Calculated properties

Ni2SbAs (P-6m2, No. 187)
functional: r2SCAN
calculated bandgap energy: 0.0 eV